{"compound": "orthorhombic As2Se3", "space_group": "Pnma", "system": "lattice fixed to that of As2S3", "method": "rVV10", "calculated band gap [eV]": 0.45, "observed": "unstrained As2Se3 (amorphous): optical gap = 1.8 eV (bulk glass)"}
{"compound": "trigonal Sc2InAl3N6", "space_group": "P-3m1", "system": "ε_biax = +1.6% in the (0001) plane, all other strains zero", "method": "SCAN0", "calculated band gap [eV]": 3.42}
{"compound": "hcp Au", "space_group": "P63/mmc", "system": "-1% uniaxial strain along [11-20]", "method": "HSE12s", "calculated band gap [eV]": 0.00, "observed": "unstrained Au (phase not stated): band gap = 0 eV (a metal, no gap)"}
{"compound": "monoclinic CdHgZn2Te2Se2", "space_group": "P2", "method": "PBE0", "calculated band gap [eV]": 1.71}
{"compound": "NbSiAs", "space_group": "P4/nmm", "system": "-2% biaxial strain in the (110) plane", "method": "DFT-HSE06", "calculated band gap [eV]": 0.00, "observed": "unstrained NbSiAs (PbFCl type, P4/nmm): band gap = 0 eV (a metal, no gap)"}
{"compound": "monoclinic In2Ga4SbP5", "space_group": "Cm", "method": "DFT (LDA)", "calculated band gap [eV]": 0.00}
{"compound": "trigonal ScAlPAs", "space_group": "P3m1", "method": "DFT-HSE06", "calculated band gap [eV]": 2.13}
{"compound": "rhombohedral Cs3Au3P2", "space_group": "R-3m", "system": "uniaxially strained by +2.25% along [11-20]", "method": "rev-vdW-DF2", "calculated band gap [eV]": 1.21}
{"compound": "NaCl-type BaO", "method": "DFT-HSE06", "calculated band gap [eV]": 3.32, "observed": "band gap = 4.0 eV (rocksalt)"}
{"compound": "monoclinic RbSbO2", "space_group": "C2/c", "method": "DD-PBE0+SOC", "calculated band gap [eV]": 4.24}
{"compound": "rhombohedral NaBe4P3", "space_group": "R-3m", "method": "DFT-HSE06", "calculated band gap [eV]": 1.47}
{"compound": "zinc-blende CdS", "space_group": "F-43m", "method": "PBEsol+D4", "calculated band gap [eV]": 1.05, "observed": "band gap = 2.4 eV (sphalerite)"}